Calculations on the (11-20) surface of AlBN₂ in P3m1, #156 (7.2 Å slab) with PW91 yield an electron affinity χ of 2.51 eV. With PBE, we obtain for CeHfO4 in P4/mmm a static dielectric constant κ of 53.8. With PBEsol, we obtain for MoFeAl6 in C2/m a calculated Eg of 0.00 eV. With PBE, we obtain for the (010) surface of AlTaN2O in Cc (9.2 Å film) a surface energy σ of 1.54 J/m².